When WMn2Pt9 (No. 123) is calculated with r²SCAN, the DOS at the Fermi level is 0.54 per eV per atom. When UNi4P2 (No. 136) is calculated with r²SCAN, the DOS at the Fermi level is 0.73 per eV per atom. We ran r²SCAN on Y2Au2Pb (P42/mnm) and found that its DOS at the Fermi level is 0.28 per eV per atom. We ran r²SCAN on Y6Co2Al (Immm) and found that its DOS at the Fermi level is 0.70 per eV per atom. When Pd6CuZn3 (No. 11) is calculated with r²SCAN, the DOS at the Fermi level is 0.20 per eV per atom. When Ba2Pd6GeB (No. 166) is calculated with r²SCAN, the DOS at the Fermi level is 0.53 per eV per atom. We ran r²SCAN on Y2ZnSi3 (Imm2) and found that its DOS at the Fermi level is 0.18 per eV per atom. We ran r²SCAN on La3Mg3Zn8 (No. 71) and found that its DOS at the Fermi level is 0.62 per eV per atom. We ran r²SCAN+rVV10 on Fr2NaYbI6 (Fm-3m) and found that its DOS at the Fermi level is 0.69 per eV per atom. When Ca3Pd4Sn2 (No. 12) is calculated with r²SCAN, the DOS at the Fermi level is 0.39 per eV per atom. We ran r²SCAN on Ir2FeAl (No. 123) and found that its DOS at the Fermi level is 0.27 per eV per atom. When Mg3Rh2ZnIn3 (No. 189) is calculated with r²SCAN, the DOS at the Fermi level is 0.45 per eV per atom. When CaCuZn (C2/m) is calculated with r²SCAN, the DOS at the Fermi level is 0.54 per eV per atom. We ran r²SCAN on AgGaSn3 (No. 12) and found that its DOS at the Fermi level is 0.35 per eV per atom. We ran r²SCAN on CaMgZn10 (No. 47) and found that its DOS at the Fermi level is 0.28 per eV per atom. We ran r²SCAN on Mg6Zn2In (Immm) and found that its DOS at the Fermi level is 0.34 per eV per atom. We ran r²SCAN on orthorhombic perovskite CaRuO3 and found that its DOS at the Fermi level is 0.37 per eV per atom. We ran r²SCAN on LaY2Ag (P4mm) and found that its DOS at the Fermi level is 0.90 per eV per atom. We ran r²SCAN on La6Cu2C (No. 14) and found that its DOS at the Fermi level is 0.86 per eV per atom. We ran r²SCAN on Fe6IrPt (P4/mmm) and found that its DOS at the Fermi level is 0.52 per eV per atom. We ran r²SCAN on Ni3In (Pmmn) and found that its DOS at the Fermi level is 0.87 per eV per atom. When Ba3Au4In4 (Immm) is calculated with r²SCAN, the DOS at the Fermi level is 0.63 per eV per atom. We ran r²SCAN on TiMo4Cr (C2/m) and found that its DOS at the Fermi level is 0.55 per eV per atom. We ran r²SCAN on Sr2In3Sn2 (C2/m) and found that its DOS at the Fermi level is 0.48 per eV per atom. We ran r²SCAN on U2Ni2In (P4/mbm) and found that its DOS at the Fermi level is 0.89 per eV per atom. We ran r²SCAN+rVV10 on RbHgTe (Imm2) and found that its DOS at the Fermi level is 0.021 per eV per atom. When Tl2Mn3O8 (No. 12) is calculated with r²SCAN+U, the DOS at the Fermi level is 0.096 per eV per atom. We ran r²SCAN on Zr2AuGa (No. 123) and found that its DOS at the Fermi level is 0.84 per eV per atom. When CaYIn (P63/mmc) is calculated with r²SCAN, the DOS at the Fermi level is 0.15 per eV per atom. We ran r²SCAN on Sc5Ni2Ge (No. 140) and found that its DOS at the Fermi level is 0.96 per eV per atom. We ran r²SCAN on BaSrIn (No. 107) and found that its DOS at the Fermi level is 0.58 per eV per atom. We ran r²SCAN+rVV10 on La8Ge3Te4S (No. 166) and found that its DOS at the Fermi level is 0.32 per eV per atom.